Computed values

Ca$_7$La$_2$Sm$_2$O$_9$ (space group I4/mmm, no. 139) by r2SCAN meta-GGA → ρ 5.10 g/cm3, decomposition energy (negative if stable) 32 meV atom⁻¹, DOS(E$_F$) 0.12 per eV per atom
Bi$_2$CuAlS$_5$ (space group Pnma, no. 62) by r²SCAN+rVV10 → volume 22.5 Å^3/atom
GeRu$_2$O$_7$ (space group Fmmm, no. 69) by r²SCAN+rVV10 → site magnetic moment (max.) 1.15 Bohr magnetons, volume magnetization μ$_{0M}$ 0.00 T, energy gain of the FM state over the most stable alternative spin configuration -234 meV per magnetic atom
YNi$_4$PSe$_4$ (space group P3, no. 143) by r²SCAN+rVV10 (remark: the magnetic order is undecided) → site magnetic moment (max.) 0.77 Bohr magnetons, volume magnetization μ$_{0M}$ 0.05 T, magnitude of the spin polarisation P at the Fermi energy 10 %
LiSr4CuNi2N4 (space group Fmmm) by r2SCAN meta-GGA → magnetic moment per atom 0.00 μ_B/atom
AlTi3O6 (space group P21/c) by r2SCAN meta-GGA → K$_0$ 234 GPa
Mg$_2$V$_3$S$_5$ (space group C2/c, no. 15), double counting: following, bands: pbesol, kelvin: 600 by PBEsol+DMFT at 600 K → share of the density of states projected onto magnetic ions at the poorer gap edge in dynamical mean-field theory (0 if there is no gap or a wide band sets it) 84 %
CeNi2 (space group Fd-3m), (311) surface, no spin by r2SCAN meta-GGA → work function 3.02 eV